v2-sregTM predicts that the (10-10) facet of trigonal Hf2VC3 (No. 164) (d_slab = 5.5 Å) has an electron work function of 3.49 eV.
HSEsol predicts that a (101) film of NbRh (about 11 Å thick, with Zr for the outermost Nb) has an electron work function of 4.19 eV.
HSE06 gives the (10-10) facet of trigonal Sc3Pd2Cu (No. 164) (d_slab = 4.0 Å) an electron work function of 3.06 eV.
HSE06 gives the (110) facet of orthorhombic MgLaNiAl (No. 36) (d_slab = 11.9 Å) an electron work function of 4.06 eV.
HSE06 predicts that a (110) thin film of ZrTiCu (approx. thickness 9 Å, Au instead of the outermost Cu) (remark: doubtful) has an electron work function of 3.95 eV.
r2SCAN+D3(BJ) predicts that a two-dimensional (2D) nanosheet of monoclinic Mo3VSe7Te (No. 8) (1 ML) (remark: doubtful) has an electron work function of 5.57 eV.
HSE06 gives Cl incorporated on the Se sublattice in a sheet of PtSSe (on 1 of 12 sublattice sites) (remark: doubtful: a missing or small moment may come from starting with too little spin, or none) an electron work function of 4.96 eV.
HSE12s gives the (010) facet of orthorhombic CaYRhGa (No. 38) (d_slab = 8.1 Å) an electron work function of 3.02 eV.
HSE06 predicts that the (001) facet of orthorhombic ZrGe3 (No. 63) (d_slab = 7.6 Å) has an electron work function of 4.29 eV.
r²SCAN gives the (010) facet of orthorhombic LaYIrGa (No. 38) (d_slab = 10.4 Å) an electron work function of 2.94 eV.
LDA gives the (110) facet of tetragonal Ag9Cu (No. 83) (d_slab = 18.0 Å) an electron work function of 4.26 eV.
PBEsol gives the (110) surface of PtHg (P4/mmm) (16.8 Å film) an electron work function of 4.83 eV.
HSE06 gives the (101) facet of tetragonal RuNi8 (No. 139) (d_slab = 12.7 Å) (remark: doubtful: the cells may be in different spin or electronic states, so their differences needn't come from the stated change) an electron work function of 4.39 eV.
r²SCAN gives a (110) thin film of YPd2Sn (approx. thickness 7 Å, Rh instead of the outermost Pd) an electron work function of 3.75 eV.
HSE06 gives the (11-20) facet of trigonal TiNbMo (No. 156) (d_slab = 4.5 Å) an electron work function of 4.46 eV.
r²SCAN gives the (11-20) facet of rhombohedral SrNbO3 (No. 167) (d_slab = 5.7 Å) an electron work function of 2.77 eV.
r2SCAN+SOC predicts that the (001) facet of tetragonal YRu4Sn6 (No. 121) (d_slab = 4.9 Å) has an electron work function of 4.61 eV.
PBEsol gives the (010) facet of orthorhombic Mg5Rh6Si (No. 65) (d_slab = 12.9 Å) an electron work function of 4.11 eV.
r2SCAN+D3(BJ) gives the (110) surface of Rh8Cu (I4/mmm) (11.3 Å film) an electron work function of 5.09 eV.
GAM gives the (11-20) surface of BaZn2Al (R-3m) (4.4 Å film) an electron work function of 3.20 eV.
PBEsol gives the (100) facet of tetragonal FeCo8 (No. 139) (d_slab = 11.1 Å) an electron work function of 4.51 eV.
PBEsol gives the (100) facet of tetragonal BaMnFeP2 (No. 119) (d_slab = 7.6 Å) an electron work function of 3.74 eV.
r2SCAN+rVV10 predicts that the (110) facet of monoclinic Ni3Te2Se4 (No. 12) (d_slab = 3.6 Å) has an electron work function of 4.86 eV.
r²SCAN gives the (110) surface of BaPdZnSb2 (P4/nmm) (4.8 Å film) an electron work function of 3.48 eV.
r²SCAN gives the (10-10) surface of TiPdAl (P63/mmc) (15.4 Å film) an electron work function of 4.88 eV.
LDA gives a (100) thin film of SnTe5 (approx. thickness 11 Å, S instead of the outermost Te) an electron work function of 5.88 eV.
r2SCAN+rVV10 predicts that the (100) facet of tetragonal CoNi2Zn (No. 139) (d_slab = 3.5 Å) has an electron work function of 4.71 eV.
HISS gives the (010) facet of orthorhombic Ru3CuAl8 (No. 71) (d_slab = 4.2 Å) (remark: doubtful) an electron work function of 3.69 eV.
BEEF-vdW gives the (10-10) facet of hexagonal HfNiGe (No. 186) (d_slab = 3.5 Å) an electron work function of 4.82 eV.
r²SCAN gives the (010) surface of Hf2NiGe2 (C2/m) (7.8 Å film) an electron work function of 4.39 eV.
HSE06 gives the (0001) facet of rhombohedral Y2Pt6Si (No. 166) (d_slab = 5.8 Å) an electron work function of 4.70 eV.
HISS gives the (100) facet of tetragonal HfNb2Ga2 (No. 127) (d_slab = 14.0 Å) an electron work function of 4.00 eV.